DFT results

1. Bi2Te2Se, atomically thin sheet, biaxial strain ε_∥ = +0.75%: DFT (PBEsol) hole conductivity effective mass (directional harmonic mean) 0.534 m_e
2. Sr2TiSnO6 (I4/m): optB88-vdW (remark: doubtful) hole conductivity effective mass (directional harmonic mean) 1.880 m_e
3. beta-tetrabromosilane, ε_biax = +1.5% in the (100) plane, all other strains zero: r²SCAN+D3(BJ) hole conductivity effective mass (directional harmonic mean) 2.304 m_e, ΔE vs. the undeformed cell 0.533 meV atom⁻¹, ⟨σ_∥⟩ (tension positive) 0.227 GPa
4. NaLaSn2O6 (Fm-3m): DFT (PBEsol) (remark: doubtful) hole conductivity effective mass (directional harmonic mean) 1.214 m_e
5. SnGeSi2O8 (P3), at 2 GPa: PBEsol+D3(BJ) (remark: doubtful) hole conductivity effective mass (directional harmonic mean) 2.299 m_e
6. RbNaH2O2 (Pm): DFT-LDA (remark: doubtful) hole conductivity effective mass (directional harmonic mean) 1.792 m_e
7. Cd3Pb3S5Se (P3m1): DFT (PBEsol) hole conductivity effective mass (directional harmonic mean) 1.111 m_e
8. InScO3 (R3c), at 20 GPa: DFT (PBEsol) (remark: doubtful) hole conductivity effective mass (directional harmonic mean) 1.971 m_e
9. Al2BN3 (P3m1), at 2 gigapascals: vdW-DF-cx hole conductivity effective mass (directional harmonic mean) 0.814 m_e
10. Zn3STe2 (P3m1): GLLB-SC hole conductivity effective mass (directional harmonic mean) 0.241 m_e
11. HfZr3O8 (Pmm2), (100) in-plane biaxial strain of +0.8%: DFT (PBEsol) (remark: doubtful) hole conductivity effective mass (directional harmonic mean) 1.203 m_e
12. Cd3MgSn2O8 (Pm), +2% biaxial strain in the (100) plane: DFT (PBEsol) (remark: doubtful) hole conductivity effective mass (directional harmonic mean) 3.500 m_e, ΔE vs. the undeformed cell 6.508 meV atom⁻¹
13. GdGa2AlO6 (R3): DFT (PBEsol) (remark: doubtful) hole conductivity effective mass (directional harmonic mean) 3.663 m_e
14. Sr2ScNbO6 (I4/m): revPBE (remark: doubtful) hole conductivity effective mass (directional harmonic mean) 2.207 m_e
15. W3MoSe8 (Pmm2), ε_biax = +4.5% in the (010) plane, all other strains zero: PBE+D3(BJ) hole conductivity effective mass (directional harmonic mean) 0.748 m_e, ΔE vs. the undeformed cell 52.95 meV atom⁻¹, ⟨σ_∥⟩ (tension positive) 8.793 GPa
16. bismuth orthotantalate (Cmmm): mBJ hole conductivity effective mass (directional harmonic mean) 0.467 m_e
17. yttrium orthoniobate (P-4m2): RPBE (remark: doubtful) hole conductivity effective mass (directional harmonic mean) 1.355 m_e
18. Zn2SSe (P3m1), -1.6% biaxial strain in the (0001) plane: r2SCAN meta-GGA hole conductivity effective mass (directional harmonic mean) 0.398 m_e, ΔE vs. the undeformed cell 5.450 meV atom⁻¹, ⟨σ_∥⟩ (tension positive) -2.487 GPa
19. K2TiCl6 (P21/c), on the lattice of K2SnCl6: r2SCAN meta-GGA (remark: doubtful) hole conductivity effective mass (directional harmonic mean) 4.549 m_e
20. KGe2Br5 (I4/mcm), on the lattice of KSn2Br5: r2SCAN meta-GGA hole conductivity effective mass (directional harmonic mean) 2.633 m_e
21. ZrSiC2 (P3m1): DFT (PBEsol) hole conductivity effective mass (directional harmonic mean) 0.207 m_e
22. lead(II) metasilicate (Pm-3m), (111) in-plane biaxial strain of -1.6%: DFT (PBE) hole conductivity effective mass (directional harmonic mean) 0.481 m_e, ΔE vs. the undeformed cell 9.466 meV atom⁻¹, ⟨σ_∥⟩ (tension positive) -8.842 GPa
23. YScAlN3 (P3m1): DFT (PBEsol) (remark: doubtful: the gap is so narrow that the bands may be inverted) hole conductivity effective mass (directional harmonic mean) 0.427 m_e
24. K2SiO3 (C2/c): mBJ (remark: doubtful) hole conductivity effective mass (directional harmonic mean) 5.774 m_e
25. Mg5ZnO6 (Cmmm), at 5 gigapascals: DFT (PBEsol) hole conductivity effective mass (directional harmonic mean) 0.809 m_e
26. Sr2HfTiO6 (I4/m): DFT (PBEsol) (remark: doubtful) hole conductivity effective mass (directional harmonic mean) 2.024 m_e
27. In4Te2SeS (P3m1), -1.5% biaxial strain in the (0001) plane: vdW-DF-C09 hole conductivity effective mass (directional harmonic mean) 0.199 m_e, ΔE vs. the undeformed cell 3.142 meV atom⁻¹, ⟨σ_∥⟩ (tension positive) -1.057 GPa
28. WMoS3Se (Cm), (100) in-plane biaxial strain of -3%: DFT-LDA hole conductivity effective mass (directional harmonic mean) 0.950 m_e
29. WMoO4 (P-6m2): PBE+D3(BJ) hole conductivity effective mass (directional harmonic mean) 0.499 m_e, modulus of rigidity (Hill average) 59.06 GPa, Young's modulus (Voigt–Reuss–Hill average) 149.7 GPa, elastic tensor component C11 505.5 GPa, elastic tensor component C12 173.8 GPa
30. Y2ScInN4 (Cm), uniaxial strain ∥ [100]: -2.25%, transverse dimensions constant: DFT (PBE) hole conductivity effective mass (directional harmonic mean) 0.622 m_e, ΔE vs. the undeformed cell 7.264 meV atom⁻¹, stress along the uniaxial loading direction (positive for tension) -7.493 GPa
31. GeSi5N8 (Pm), (010) in-plane biaxial strain of -1%: GFN1-xTB (tight binding) hole conductivity effective mass (directional harmonic mean) 1.789 m_e, ΔE vs. the undeformed cell 2.787 meV atom⁻¹, ⟨σ_∥⟩ (tension positive) -3.909 GPa
32. alpha-caesium lead iodide: vdW-DF-cx hole conductivity effective mass (directional harmonic mean) 0.121 m_e